DFT results

HSE06-D3(BJ)//r2SCAN+rVV10 run on InAs(110) clean surface, reaction Al (adatom) + In (top layer) → Al (top layer) + In (adatom) (incorporation of an adatom), 1.57 nm² cell (remark: not checked against measurements; its electronic state is in doubt) finished: ΔE_inc (negative if favourable) = -0.93 eV
HSE06-D3(BJ)//r2SCAN+rVV10 run on InP(110) clean surface, reaction Mg (adatom) + In (top layer) → Mg (top layer) + In (adatom) (incorporation of an adatom), 1.47 nm² cell (remark: not checked against measurements) finished: ΔE_inc (negative if favourable) = -0.72 eV